Simulation summary

1. PbSnO2 (lead tin oxide) (R3m, rhombohedral): HSE06@PBE computed band-gap energy 1.73 eV
2. ordered In0.5Ga0.5Se (Pm, monoclinic), two-dimensional structure, 1 layer thick: HSE06@PBE computed band-gap energy 2.47 eV